Task: estimate the PBEsol result for Ni-site Ar (Ar_Ni) in NiAl (space group Pm3̄m) (remark: not checked against measurements).
Answer: relative formation energy of Ar (most stable site = 0) under extreme Ni-rich conditions, at which a native defect forms at no energy cost 1.05 eV, relative formation energy of Ar (most stable site = 0) under extreme Al-rich conditions, at which a native defect forms at no energy cost 0.00 eV and formation energy relative to the most stable Ar site, at the midpoint of the chemical potential range 0.05 eV